Formula  System  Functional  Remark  Result
GaN(0001) with NH2 (θ = 0.75) and NH3 (θ = 0.25) coadsorbed on separate surface Ga atoms  etch step *Ga + *NH2 + HF(g) + HF(g) → *Ga-F + HF(g) + NH3(g) (HF turning NH2 into NH3, with a second HF as the proton's relay), 1.05 nm² cell  ωB97M-V//r2SCAN+rVV10  not checked against measurements; a barrierless path may exist; a higher saddle may lie on the way; the polar slab has an unscreened field; the saddle covers only a later part of the step; the saddle covers only part of the step  Ea,rev (from the adsorbed products) 0.27 eV
bare GaP(110)  etch step *GaCl + Cl2(g) → *GaCl-Cl + Cl (on 1 P), where Cl is shared with Ga (Cl2 splitting its Cl-Cl bond; once the site has reacted with 1 Cl2), 1.25 nm² cell  r2SCAN+rVV10  not checked against measurements; a barrierless path may exist; a higher saddle may lie on the way; a lower path may exist; the molecule first splits at other atoms; the saddle covers only a later part of the step; the saddle covers only part of the step  ΔE‡_rev 0.13 eV
(2×1) Si(100) with F on every dimer atom, one each  etch step F(g) → F (on the site's own Sn), with none of the surface's bonds parted (the first reaction of F• near the Sn-Si back bond of (*Si)2SnF2; once the site has reacted with 1 F2; Sn in place of the reacting Si atom), 1.18 nm² cell  HSE06-D3(BJ)//r2SCAN+rVV10  this method missed its lab check on barriers; a barrierless path may exist; another bond may react more easily; its electronic state is in doubt; semilocal DFT tends to lower or remove radicals' barriers; the etchant has already bound at the start; the saddle covers only part of the step; the saddle may be that of another motion  backward reaction barrier 0.17 eV
a regular O atom near the interface of Al2O3 on cation-terminated In0.5Ga0.5As(001)  0.8 Å into the amorphous Al2O3 from interface 2, the lower cation-terminated (001) face of In0.5Ga0.5As against Al2O3, total charge +1, reaction: H in a bond of the channel → H on the interface's O  HSE  one path at one site in one model; the bonds that change differ from those named; the products have a lower arrangement; not checked against measurements  activation energy for the reverse reaction, Ea,r 1.00 eV; ΔE_rxn -0.04 eV
Si(110) with all other surface sites terminated by H  reaction SnH3* + H* → SnH2* + H2(g) (elimination from an adsorbed fragment; the group's H leaves with the other site's H) at two bonded surface atoms (Ge-SnH3 and Ge-H), 1.25 nm² cell  r2SCAN+rVV10  not checked against measurements; the path's product lies well above the lowest  Ea,rev (from adsorbed products) 0.19 eV
an O vacancy near the interface of monoclinic HfO2(001) on amorphous SiO2  0.6 Å into the amorphous SiO2 from interface 2, total charge +1, reaction: H in the O vacancy → the vacancy + H on a nearby anion  HISS  one path at one site in one model; the products have a lower arrangement; not checked against measurements  activation energy for the reverse reaction, Ea,r 0.05 eV; ΔE_rxn 2.76 eV
hydroxylated hexagonal La2O3(0001) surface with 10.0 OH/nm²  reaction O-H* + MoO2Cl2 → O-MoO2Cl* + HCl (first ligand exchange), 1.20 nm² cell  r2SCAN+rVV10  this method missed its lab check on barriers; a higher saddle may lie on the way; a lower path may exist; the saddle covers only a later part of the step; the saddle covers only part of the step; the saddle may be that of another motion  reverse barrier from an intermediate 0.07 eV
bare alpha-Al2O3(0001)  ligand transfer O* + BF3 → O-BF2* + F*, which hands F to a top Al atom (originally bonded to 3 O), 1.37 nm² cell  rev-vdW-DF2//r2SCAN+rVV10  not checked against measurements; other bonds change too  backward reaction barrier 0.85 eV
(10-10) surface of ruthenium carrying 1.1 F per nm² on the terrace  etch step *RuF3 + *F → RuF4(g) (the Ru is an adatom, and takes F from the terrace), 0.92 nm² cell  r2SCAN+rVV10  not checked against measurements; a higher saddle may lie on the way; r2SCAN+rVV10's magnetism here may be an artefact  Ea,rev (from the adsorbed products) 0.31 eV
near-interface V_O for SiO2 on the polar c-plane faces of 4H-SiC  2.6 Å into the amorphous SiO2 from interface 2, the C face, (000-1), of 4H-SiC against SiO2, total charge 0, reaction: Si-Si + H2O → Si-OH + H-Si  r²SCAN  one path at one site in one model; the top is that of the reactants' approach, before the bond breaks; the bond breaks after this top; not checked against measurements  activation energy for the reverse reaction, Ea,r 2.86 eV
α-quartz SiO2(0001) (bare, siloxane-bridged surface, no silanols)  etch step (*O)2SiF2 + HF(g) + NH3(g) → (*O)SiF3 + *OH + NH3(g) (HF breaking the Si-O back bond, with NH3 as the proton's relay; once the site has reacted with 2 HF), 1.44 nm² cell  r2SCAN+rVV10  this method missed its lab check on barriers; a barrierless path may exist; a higher saddle may lie on the way; the saddle covers only a later part of the step; the saddle covers only part of the step  reverse barrier height measured from the adsorbed product state 0.07 eV
a Si dangling bond (backed by one Ge, one O and one Si) near the interface of HfO2/SiO2 on Si0.75Ge0.25(001) strained to Si  0.6 Å into the Si0.75Ge0.25 from interface 1, the upper (001) face of Si0.75Ge0.25 against SiO2, total charge 0, reaction: Si• + H2O → Si-OH + H  r²SCAN  one path at one site in one model; the released atom ends up bonded, not free; an end point may not be fully relaxed; the products have a lower arrangement; not checked against measurements  activation energy for the reverse reaction, Ea,r 0.62 eV
vacant O site near the interface of Al-doped HfO2/SiO2 on Si(001)  0.8 Å into the amorphous SiO2 from interface 2, the first interface of SiO2 with HfO2, total charge 0, reaction: Si-Si + a free H atom → Si• + H-Si, or a bridge of H  RPBE  one path at one site in one model; may include a change elsewhere in the stack; not checked against measurements  activation energy for the reverse reaction, Ea,r 0.80 eV
β-Si3N4(0001) with 6.0 NH2 and 6.0 NH per nm²  reaction N-H* + N-Si(NH2)3* → (N)2Si(NH2)2* + NH3 (condensation; following N-H* + SiCl4 → N-SiCl3* + HCl and then N-SiCl3* + NH3 → N-SiCl2(NH2)* + HCl and then N-SiCl2(NH2)* + NH3 → N-SiCl(NH2)2* + HCl and then N-SiCl(NH2)2* + NH3 → N-Si(NH2)3* + HCl; the grafted Si is bonded to one NH of the surface), 1.50 nm² cell  HSE06-D3(BJ)//r2SCAN+rVV10  not checked against measurements; a higher saddle may lie on the way; the by-product is still bonded  Ea,rev (from adsorbed products) 0.41 eV
Si DB backed by three O atoms near the Si(110)/SiO2 interface  4.3 Å into the amorphous SiO2 from interface 2, total charge 0, reaction: Si• + H2O → Si-OH + H  HSE  one path at one site in one model; an end point may not be fully relaxed; the climb out of an intermediate well exceeds this barrier; more than one step, with one saddle converged; not checked against measurements  activation energy for the reverse reaction, Ea,r 0.67 eV
near-interface N dangling bond back-bonded to two Si for Si2N2O on Si(001)  3.2 Å into the amorphous Si2N2O from interface 2, total charge 0, reaction: N• + H2 → N-H + H  HISS  one path at one site in one model; only one step of a longer route, starting from an intermediate; not checked against measurements  activation energy for the reverse reaction, Ea,r 1.16 eV